Q: What does RPBE ΔSCF on r2SCAN+rVV10 geometries give for an N atom (bonded to H, C and Si; one of 2 alike) of intact adsorbed SiH2(NHtBu)2 on H_fcc/Ru(0001) at θ_H = 1 (0.63 nm⁻² coverage) (remark: not checked against measurements; at best metastable, as a reacted form is lower)?
A: The core-level N 1s binding-energy shift (relative to N bonded to H, C and Si in gaseous SiH2(NHtBu)2, after adding the adsorbate-free surface's work function) is -0.81 eV.

Q: What does HSE06 give for a Bi_Sc center in cubic scandium(III) oxide in Ia-3 (8a site, 6-fold coordinated by O, average neighbour distance 2.12 Å, with elemental reservoirs) (remark: a hybrid suits this metal reservoir poorly; not checked against measurements)?
A: The defect formation energy with EF halfway between the VBM and CBM is 7.68 eV, the q minimizing the formation energy E_f(q) at EF = Eg/2 above the VBM is 0.00 e, the formation energy at the VBM for charge state +2 is 3.55 eV, the formation energy at the VBM for charge state 0 is 7.68 eV and the formation energy at the VBM for charge state -2 is 17.57 eV.

Task: estimate the LAK on r2SCAN geometries result for the F-43m GaP host with carbon incorporated at 3.12% of the phosphorus lattice positions (7.7×10²⁰ cm⁻³) (neutral dopants arranged periodically, fixed undoped r2SCAN cell, without spin-orbit interaction) (remark: the same calculation in HSE06 missed its lab check).
Answer: optical effective mass of holes m*_opt 0.498 m₀ and bare plasma energy 1.46 eV

Task: estimate the r2SCAN+rVV10 result for a surface Mo atom (bonded to O and 10 Mo, and to C of the adsorbate; 1.1 Å below the adsorbate-free surface's top heavy atom) beside intact adsorbed CF2 on Mo(110)-(2×1)-O (θ = 1/2, 3-fold hollow sites) (0.89 nm⁻² coverage).
Answer: Mo–O bond length 2.04 Å, minimum Mo–Mo bond length 2.66 Å, largest bonded Mo–Mo distance 3.23 Å and Mo–C bond length to the adsorbate 2.11 Å

Task: estimate the r2SCAN molecular dynamics result for one impact of a neutral 15 eV Ar atom on bare amorphous InGaZnO4 (normal incidence, aimed 0.1 Å from the highest In atom, on a line passing 1.69 Å from O at the top and 0.10 Å from In 1.2 Å below the top, slab at 0 K, depth measured below the host's highest atom, negative above it) (remark: one trajectory, not a mean; a learned potential made the glass).
Answer: slab kinetic energy at 1.3 fs 0.00 eV, slab kinetic energy at 8.9 fs 0.00 eV, slab kinetic energy at 16.6 fs 0.02 eV, slab kinetic energy at 24.6 fs 0.28 eV, slab kinetic energy at 34.4 fs 2.49 eV and slab kinetic energy at 38.1 fs 5.04 eV

Q: What does DD-r2SCAN give for the W_Hf–Ga_Hf pair in ordered Hf0.5Zr0.5O2 in Pc (ordered alloy, lowest-energy configuration for each charge state) (remark: not checked against measurements)?
A: The relaxation volume of the defect with charge 0 is -5.3 Å^3.

Task: estimate the r2SCAN+rVV10 result for the band of the O-H stretch of hydrogen-bonded OH bonded to two Hf (one mode per cell) at the reacting site after the step O-H* + ZrCl4 → O-ZrCl3* + HCl on hydroxylated (-111)-oriented monoclinic HfO2 surface with 2.3 × 10¹⁴ terminal and 2.3 × 10¹⁴ bridging OH per cm² (supercell cross-section 1.3 nm²) (remark: the product may have lower forms).
Answer: mean bond length ⟨r⟩ of the stretching bonds 1.000 Å, axial component of the bond's Cartesian interatomic force constant 33.2 eV/Å² and H-bond length d(H···O) 1.72 Å

Task: estimate the TASK on r2SCAN geometries result for molybdenum-doped Ga2O3 in the α (R-3c) phase (Mo on 6.25% of Ga sites, 2.6×10²¹ Mo atoms per cm³) (neutral dopants arranged periodically, fixed undoped r2SCAN cell, without spin-orbit interaction) (remark: not checked against measurements).
Answer: average majority-spin Mo d-level energy in the conduction band above the valence-band edge 7.14 eV, lower edge of the majority-spin Mo d band in the conduction band relative to the VBM 6.80 eV, upper band edge of the majority-channel Mo d states in the conduction band relative to the VBM 7.59 eV, fractional occupation of the majority-spin Mo d level in the CB 0.0 % and fraction on Mo of the Mo d level in the majority-spin conduction band 54 %

Task: estimate the PBEsol on HSE06 geometries result for the H_i–Al_Si pair in zircon (ZrSiO4) (charge -1, spin 1/2, about C1 symmetry, nucleus: O with 1 Si at 1.60 Å and 2 Zr at 2.19 to 2.20 Å, 2.19 Å from the atom with the most spin) (remark: this charge is never the stable one; the sign means little, as η is near 1).
Answer: quadrupolar coupling constant χ of oxygen-17 -2.38 MHz

Task: estimate the HSE06 result for Ni on Ti's site in rutile TiO2 in P42/mnm (charge -1, spin 1/2, about C2h symmetry, nucleus: O with 2 Ti at 1.87 Å and 1 Ni at 2.05 Å, 2.05 Å from the atom with the most spin, mean of 2 alike).
Answer: ¹⁷O principal hyperfine coupling constant (smallest in magnitude) -53.1 MHz, ¹⁷O principal hyperfine coupling constant (middle by magnitude) -53.5 MHz, principal component of A(¹⁷O) with the largest absolute value -75.9 MHz and core-polarization contribution to the ¹⁷O isotropic hyperfine coupling constant 5.18 MHz

Q: What does HSE06 ΔSCF on r2SCAN+rVV10 geometries give for an N atom (bonded to 2 C, and to Si of the surface) of intact adsorbed 1,2,4-triazole on F-terminated amorphous SiO2 (4.1 F nm⁻²) (0.69 nm⁻² coverage) (remark: not checked against measurements; one small patch, and a learned potential made the glass; the surface is metastable, as it has a lower form)?
A: The core-level N 1s binding-energy shift (relative to N bonded to 2 C in gaseous triazole) is 1.48 eV.

Q: What does HSE06 give for phosphorus on the silicon site near the HfSiO4/silicon(001) interface (3.2 Å inside the Si from interface 1, where its top (001) surface meets HfSiO4) (remark: one site in one model; shallow levels aren't counted)?
A: The most stable defect charge state with the Fermi energy at the top of the silicon valence band is 1 e and the q at EF = E_CBM of Si is 0.00 e.

Task: estimate the PBE0-D3(BJ) on r2SCAN+rVV10 geometries result for the reaction Al-O + HCl → Al-Cl + H-O of one molecule with one Al-O bond in LaAlO3 with an amorphous structure (reaction at Al in 4-fold O coordination, cleaving a representative 1.79 Å bond to O that is linked to 2 Al and 1 La at 93° and 126° to the cleaved bond) (remark: the same calculation in r2SCAN+rVV10 missed its lab check on reaction energies; a learned potential made the glass; other bonds change too; the search is unsure in glasses with a metal; the molecule falls apart with no barrier; the attacked bond doesn't fully break).
Answer: energy of reaction from the separated gas molecule and glass, negative when energetically favored 0.93 eV

Task: estimate the PBE0-D3(BJ)//ωB97X-D3(BJ) result for the gas-phase protolysis MoCp2Cl2 + N2H4 → Mo(NH2NH)CpCl2 + CpH (remark: the same calculation in ωB97M-V missed its lab check on transition metals' reaction enthalpies).
Answer: enthalpy of reaction at 298 K 20.7 kJ mol⁻¹

Task: estimate the ωB97X-D3(BJ) result for the transition state of the gas-phase ligand exchange W((CH3)3CN)2(N(CH3)2)2 + BH3 → WH((CH3)3CN)2(N(CH3)2) + BH2N(CH3)2 (elementary reaction 2 of 2 in the spin-singlet route).
Answer: r_W–N (bond cleaved in the reaction) 2.99 Å, Mayer bond order of the W–N bond broken in the reaction 0.05, r_B–H (bond cleaved in the reaction) 1.94 Å, Mayer bond order of the B–H bond broken in the reaction 0.14, W-H bond distance (bond that forms during the reaction) 1.75 Å and W–H Mayer BO (bond made in the reaction) 0.86

Task: estimate the DD-RSH-CAM result for Br on O's site in YAG (Y3Al5O12) in Ia-3d (remark: an unsure finite-size correction; a lower state may be missing; the carriers may be the host's own; a charge may not be stable; the host's gap may be too wide; this method missed its lab check).
Answer: (+2/+5) transition level above the valence band 1.55 eV and (+2/+5) transition level below the conduction band 6.53 eV

Task: estimate the LAK on r2SCAN geometries result for an In atom (bonded to 5 O at 2.05 to 2.26 Å) in amorphous In-Ga oxide (In:Ga = 1:5) (defect-free, quenched sample 4) (remark: such values missed their lab check, which had only other elements; a learned potential made the glass).
Answer: ¹¹⁵In quadrupolar coupling constant C_Q -161 MHz

Q: What does PBEsol give for Hf0.5Zr0.5O2 (Pca2₁) doped with Ti at 12.5% of the cation sublattice (film orientation (111), biaxial strain 0%, one Hf14Zr14Ti4O64 SQS, switching path: uniform, polar ↔ spacer layer swap) (remark: the same calculation in r2SCAN+rVV10 missed its lab check; another path to the same state is lower; real films switch at far lower fields)?
A: The Ec (intrinsic, max. path slope, forward) is 9.0 MV/cm and the intrinsic coercive field for backward switching, from the steepest slope of the energy path is 9.7 MV/cm.

Q: What does r2SCAN give for a Ga atom (neighbours O at 1.87, 1.87 and 1.87 Å; H at 1.52 Å; nearest metal Ga at 2.94 Å; 1.52 Å from the defect) at an O vacancy holding one H (charge -1; as H on metal; the missing O was bonded to 3 Ga; nearest metals Ga at 1.6 Å, Ga at 1.9 Å, Ga at 2.1 Å, Ga at 3.2 Å and Ga at 3.4 Å) in amorphous Ga2O3 (remark: such values missed their lab check; a learned potential made the glass; metals trap two of the electrons)?
A: The nuclear quadrupole coupling constant C_Q of ⁷¹Ga is -31.7 MHz and the EFG asymmetry parameter η is 0.79.

Q: What does LAK on r2SCAN geometries give for a Zn atom (bonded to 4 O; 3.12 Å from the defect) at interstitial H (charge -1; as H on metal; nearest metals Zn at 1.7 Å, Zn at 1.9 Å, In at 2.3 Å, Zn at 2.5 Å and Zn at 3.1 Å) in amorphous indium gallium zinc oxide with an atomic ratio of In:Ga:Zn = 5:1:6 (remark: such values missed their lab check; a learned potential made the glass; usually not the lowest form at this charge; includes a lasting rearrangement of the glass)?
A: The C_Q(⁶⁷Zn) is -14.5 MHz.

Q: What does ωB97M-V//ωB97X-D3(BJ) give for the gas-phase dissociation Zr(NMe2)3(SMe)⁺ → Zr(NMe2)3⁺ + SMe (remark: not checked against measurements)?
A: The dissociation energy (T = 0 K) is 1.89 eV.

Task: estimate the DD-r2SCAN result for Al on Zn's site next to Al on Zn's site in ZnTe in F-43m (in its lowest form at each charge) (remark: not checked against measurements).
Answer: lowest principal elastic dipole moment at charge 0 (positive sign: defect expands the lattice) -0.1 eV, intermediate principal elastic dipole component, charge 0 (sign convention: positive = expansive) 2.6 eV and P1 in the 0 charge state (elastic dipole principal values ordered P1 ≥ P2 ≥ P3, positive for dilatation of the crystal) 5.0 eV

Task: estimate the optB86b-vdW on r2SCAN geometries result for dissolved W in TiSi in Pnma (rich limits set by the pure elements or spontaneous vacancies, ignoring other compounds) (remark: the same calculation in r2SCAN missed its lab check).
Answer: Ti-rich equilibrium activation enthalpy of diffusion via V_Ti, with its most stable site as the zero of energy 6.91 eV and equilibrium Ea for Ti-vacancy-assisted diffusion from the ground-state site, Si-rich 5.37 eV

Task: estimate the rev-vdW-DF2 result for the dissociation of adsorbed SiCl3I into adsorbed SiCl3 and I on Ni/Si-terminated NiSi(010) (b < a < c setting).
Answer: breaking Si-I bond distance at the TS 2.59 Å, absolute value of the transition-state imaginary frequency, frozen slab 97 cm⁻¹, Q_ads^TS (Bader, net) -0.12 e and ZPE correction to the forward barrier -0.02 eV